{"formula": "monoclinic C1 Si8 Sn1", "sg": "No. 8", "xc": "r2SCAN meta-GGA", "polycrystalline shear modulus in the Voigt-Reuss-Hill approximation [GPa]": 66.79, "E_VRH [GPa]": 163.1, "Poisson's ratio (Hill)": 0.221, "Vickers hardness H_V from an empirical formula [GPa]": 10.09, "polycrystalline longitudinal sound velocity [km s⁻¹]": 7.766, "aggregate shear-wave velocity V_S [km s⁻¹]": 4.646}
{"formula": "tetragonal Ge3 In1 La2 Pd4", "sg": "No. 115", "case": "v_Ge⁰ defect (4-fold site), 30-site supercell, all Δμ = 0 relative to the elemental phases", "xc": "r2SCAN meta-GGA", "ΔE_f [eV]": 1.80}